{"formula": "one Hf atom on free-standing graphene with a six-atom hole (one ring) whose 6 rim atoms each carry one F", "xc": "r2SCAN+rVV10", "remark": "this method missed its lab check", "saddle-point energy for passing through, measured from the free-atom limit [eV]": -1.81, "energy of the penetration transition state referenced to bulk Hf [eV]": 4.88, "energy relative to an adatom on the pristine sheet at the transition state for passing through [eV]": -0.17}
{"formula": "BAs (F-43m) with a substitutional tin concentration of 2.3×10²¹ cm⁻³ (6.25% of the boron sublattice)", "case": "periodically repeated neutral dopants, lattice constants fixed at the undoped r2SCAN values, no SOC", "xc": "HSE06 on r2SCAN geometries", "remark": "this method missed its lab check", "theoretical change in Eg on adding as many electrons to the undoped host in jellium [eV]": -0.066, "m*_opt (undoped host + jellium, same electron concentration) [m_e]": 0.386, "unscreened plasma energy ħω_p of the undoped host at the same electron density in jellium [eV]": 2.86}
{"formula": "first transition state in the aqueous cleavage of the Si-O bond of Si(CH3)(OH)2-OSi(OH)3 (a cluster model of a low-k organosilicate) by OH⁻ with N(CH3)4⁺", "case": "3 further explicit waters, etchant at 1 mol/L, its parts already together, associative path; at this point: Si-O forms", "xc": "ωB97M-V/SMD//B3LYP-D4", "Si(central)–O(leaving) Wiberg index": 0.70, "intrinsic atomic orbital (IAO) charge on the Si center [e]": 1.80, "charge of the departing O atom in the intrinsic atomic orbital basis [e]": -1.02, "Wiberg bond index (WBI) for the incipient Si–O bond": 0.22}
{"formula": "HfSiO4", "sg": "I41/amd", "case": "Sn on Hf's site, charge -1, spin 1/2, about D2d symmetry, nucleus: Hf with 8 O at 2.08 to 2.27 Å, 6.59 Å from the atom with the most spin, mean of 4 alike", "xc": "HSE06", "remark": "this charge is never the stable one", "N↑ − N↓ in the atom's Voronoi cell [electrons]": 0.001, "atomic d spin population ρd (PAW sphere) [electrons]": 0.001}